Computed values

DFT-PBEsol predicts that Ba2GeMg6Si2 in Cm has a calculated band gap of 0.00 eV.

WC predicts that AgFPbSe in P4/nmm ((001) biaxial strain, ε = -2%) has a calculated band gap of 1.18 eV.

DFT-PBEsol gives CuLiO4Sr2 in P4/mmm (remark: doubtful) a calculated band gap of 0.16 eV.

mBEEF gives ordered Sr0.25Ca0.75Mg in P4/mmm a calculated band gap of 0.00 eV.

HSE12 gives AgCd2InS4 in Cm a calculated band gap of 1.61 eV.

hybrid DFT (HSE06) gives Ga4Pd2Sc in R-3m (uniaxially strained by +2% along [11-20]) a calculated band gap of 0.00 eV.

HISS gives MnS4SiTl2 in I-42m a calculated band gap of 1.67 eV.

B1WC predicts that silver dithionate in P2_1/m has a calculated band gap of 2.34 eV.

BEEF-vdW predicts that CaSn2Te3 in P-3m1 (+2% (0001) biaxial strain, out-of-plane dimension fixed) has a calculated band gap of 0.78 eV.

hybrid DFT (HSE06) gives Cd2CrAl3O8 in R-3m (+3.38% shear strain between [11-20] and [0001]) a calculated band gap of 4.08 eV.

hybrid DFT (HSE06) predicts that ordered W0.75Mo0.25O3 in I4mm has a calculated band gap of 1.47 eV.

DFT-PBEsol predicts that B3In2N3P2 in I-4m2 has a calculated band gap of 0.00 eV.

DFT-PBEsol gives C4Nb2TiW in R3m a calculated band gap of 0.00 eV.

hybrid DFT (HSE06) gives GaAl4N2As3 in I-4m2 (at 12 GPa) a calculated band gap of 0.16 eV.

AM05 gives Bi2SnTi6 in P-62m (lattice fixed to that of Zr6SnBi2) a calculated band gap of 0.00 eV.

hybrid DFT (HSE06) gives Ba2IrPtSe6 in Fm-3m (external pressure of 6 GPa) a calculated band gap of 0.00 eV.

DFT (LDA) gives Y3Ni2MnAl3 in P-62m (spins up-up-down) a calculated band gap of 0.00 eV.

PBEsol+SOC gives Fe2GaU2 in P4/mbm a calculated band gap of 0.00 eV.

DFT (r2SCAN) gives Mn2Fe3Zn4 in P-3m1 (at 12 GPa) a calculated band gap of 0.00 eV.

hybrid DFT (HSE06) predicts that Al2B2P3Sb in P3m1 has a calculated band gap of 0.00 eV.

evGW0@PBEsol predicts that BiPbRb in P6_3mc has a calculated band gap of 0.38 eV.

hybrid DFT (HSE06) predicts that AuSbSn4 in R-3m has a calculated band gap of 0.00 eV.

DD-r2SCANH predicts that C12H14Cl2N2O8 in P-1 has a calculated band gap of 6.82 eV.

DD-PBE0 predicts that C4CoNaO4 in I-4m2 has a calculated band gap of 6.11 eV.